Calculated properties

MgO (space group Fm-3m), under [100] uniaxial tensile stress | r²SCAN | σ_true (tension, ε = 1%) 2.58 GPa | σ_true (tension, ε = 2.5%) 5.88 GPa | σ_true (tension, ε = 5%) 10.1 GPa | σ_true (tension, ε = 7.5%) 13.1 GPa | σ_true (tension, ε = 10%) 15.0 GPa
gas-phase reaction Te(OtBu)2 + H2O → Te(OH)(OtBu) + tBuOH | r2SCAN-D4//PBE0-D3(BJ) (remark: not checked against measurements) | enthalpy of reaction at 298 K 10.0 kJ mol⁻¹